Calculated properties

NiCo2Pd (space group P3m1) by GGA-PBEsol => K0 222 GPa
Zn2SnAs3 (space group Cm, no. 8), ordered Cm structure by HSE (remark: doubtful: it includes the strain energy of another functional's geometry) => ΔEf -0.15 eV per atom